Calculated properties

AlAs₄BGa₂ [Cm] | LDA | direction-averaged hole mass m_h (harmonic mean) 0.132 m_0
HfS₂Se₁₀Zr₅ [P1] | r²SCAN+D3(BJ) | direction-averaged hole mass m_h (harmonic mean) 0.596 m_0 | alloy formation enthalpy from the P31m parent compounds Zr₃SSe₅ and Hf₃SSe₅ 0.315 meV/atom
Ba₆O₈Ti [Fm3̄m] | PBEsol (remark: doubtful: two programs disagree under PBEsol) | direction-averaged hole mass m_h (harmonic mean) 0.985 m_0
CdPb₃SnTe₅ [Cm] | r2SCAN | direction-averaged hole mass m_h (harmonic mean) 0.194 m_0